CaAl2O(BO3)2 (R-3c) by r²SCAN shifted to the HSE06 gap → direct absorption edge (α = 1 μm⁻¹) 6.87 eV, calculated absorption threshold measured from the band-gap energy 0.28 eV, direct absorption edge (α = 10 μm⁻¹) 8.33 eV, direct absorption coefficient at 589 nm 0.00 per μm, ideal solar cell efficiency for a 0.5 μm thick absorber with direct absorption only 0.0 %
Li2LaNpO6 (R-3) by r²SCAN shifted to the HSE06 gap → direct absorption edge (α = 1 μm⁻¹) 3.21 eV, calculated absorption threshold measured from the band-gap energy 0.02 eV, direct absorption edge (α = 10 μm⁻¹) 4.20 eV, direct absorption coefficient at 589 nm 0.00 per μm, ideal solar cell efficiency for a 0.5 μm thick absorber with direct absorption only 2.3 %
CaZnO2 (Pnma) by r²SCAN shifted to the HSE06 gap → direct absorption edge (α = 1 μm⁻¹) 4.01 eV, calculated absorption threshold measured from the band-gap energy 0.26 eV, direct absorption edge (α = 10 μm⁻¹) 4.82 eV, direct absorption coefficient at 589 nm 0.00 per μm, ideal solar cell efficiency for a 0.5 μm thick absorber with direct absorption only 0.0 %
C15H15F2NO3 (P-1) by r²SCAN+rVV10 shifted to the HSE06 gap → direct absorption edge (α = 1 μm⁻¹) 3.80 eV, calculated absorption threshold measured from the band-gap energy 0.05 eV, direct absorption edge (α = 10 μm⁻¹) 4.71 eV, direct absorption coefficient at 589 nm 0.00 per μm, ideal solar cell efficiency for a 0.5 μm thick absorber with direct absorption only 0.2 %